Calculated properties

a short-circuited TiN(111)/Hf0.5Zr0.5O2(001)/TiN(111) capacitor with a polar Pca2_1 film and N-terminated electrodes (8 cation planes thick, ordered alloy, rock-salt TiN strained to fit the film, abrupt single-domain model, polarization counted from cubic fluorite, with 1 O added for each outermost cation at its top interface, polarized toward the top interface) was studied in TASK on r²SCAN+rVV10 geometries (remark: the same calculation in HSE06 missed its lab check; an electrode reconstructed), where its electron barrier (interface that the polarization points away from) equals 2.51 eV, its electron barrier (interface that the polarization points toward) equals 2.66 eV, its hole barrier (interface that the polarization points away from) equals 2.83 eV and its hole barrier (interface that the polarization points toward) equals 2.68 eV.